Calculated properties

monoclinic HfZrO$_4$ in Pc, #7, Va$_\text{O}$–Va$_\text{Hf}$ center, an ordered alloy; DFT-r2SCAN (remark: the host may rearrange around v_Hf–v_O(+2); a lower state of v_Hf–v_O(+2) may be missing; v_Hf(0) can rearrange into a lower defect; the host may rearrange around v_Hf(0); v_Hf can rearrange into a lower defect); binding energy (positive if they attract) (v_Hf(0) + v_O(+2) → v_Hf–v_O(+2)) 1.40 eV
LuNi4Au in F-43m, (100) surface, ending in half a plane of Au over 2 Ni; DFT-r2SCAN; moment within spheres of topmost atoms (Ni) 0.54 μB
pyrochlore La2Hf2O7 in Fd-3m; DFT-r2SCAN; nearest neighbours (Hf–O) 2.09 Å; nearest neighbours (La–O) 2.33 Å
(110) tetragonal HfZr$_2$Si$_2$ surface in P4/mbm, #127, outermost layer a half layer of Hf, subsurface Zr; DFT-r2SCAN; outer atoms move out from slab middle (Hf) -0.15 Å
orthorhombic CoMnTe in Cmcm, #63; r²SCAN+rVV10; calculated band gap 0.0 eV
zavaritskite (BiOF), (101) surface, outermost layer Bi, subsurface O; DFT-r2SCAN; empty surface states below conduction bottom 0.52 eV; tensile surface stress averaged over directions 0.2 N/m
monoclinic GaAlO$_3$, neutral point defect Va$_\text{Al}$, Al-rich; DFT-r2SCAN; formation energy 13.3 eV
corundum (Al$_2$O$_3$), Hf$_\text{Al}$–C$_\text{Al}$ center; DFT-HSE06 (remark: C_Al–Hf_Al(-4) can rearrange into a lower defect; C_Al–Hf_Al(-4) has rearranged away from the named sites; the host may rearrange around C_Al–Hf_Al(-4); C_Al–Hf_Al(-4) may not be converged; the host may rearrange around C_Al(-3)); binding energy (positive if they attract) (C_Al(-3) + Hf_Al(-1) → C_Al–Hf_Al(-4)) 4.06 eV